[PET-MAD-S 1.6 (machine-learned potential)] La₂Cu₂O₅ [#55], Nb substitutional on La, 1/8 substitution: substitution energy = 2.6 eV
[r²SCAN-L] YCu₄Ga [#65]: density of states within about 0.4 eV of the Fermi level = 0.477 states/eV per atom
[BEEF-vdW] ordered CoAs₀.₂₅Sb₀.₇₅ [#25], P substitutional on As, 1/4 substitution (remark: doubtful: it includes the strain energy of another functional's geometry): substitution energy = -0.2 eV
[DFT-LDA] Pb₇S₃Se₄ [#12] (remark: doubtful: the gap is so narrow that the bands may be inverted): electron effective mass = 0.11 m_e